DFT results

Formula; System; Theory; Bond length from Mo to the ligand's alcohol O [Å]; Mo–O coordination distance for the bound carboxyl group [Å]; Mo–oxo bond length [Å]
aqueous [MoO3(C3H4O3)]²⁻; "distorted trigonal bipyramidal, singlet, ligand bound by 1 alcohol O and 1 carboxyl O; ligand, in any protonation state: L-lactate"; B3LYP-D4/C-PCM with no outer waters; 1.964; 2.327; 1.748